crystal; symmetry; system; theory; total spin moment per cell [μB]; highest spin moment of any atom [μB]
beta-vanadium(V) oxide; P21/m; Pb on the vanadium site (4-fold site), sublattice concentration 1/8; TASK; 1; 0.681